Simulation summary

| Crystal | Symmetry | Functional | SOC-induced valence-band spin splitting [meV] | Valence-band spin-splitting coefficient α [eV Å] | Conduction-electron spin splitting [meV] | Coefficient α of the linear-in-k spin splitting in the conduction band [eV Å] |
|---|---|---|---|---|---|---|
| monoclinic Li1 Mg2 S4 Y1 | No. 10 | r2SCAN with spin–orbit coupling | 0.00 | 0.00 | 0.00 | 0.00 |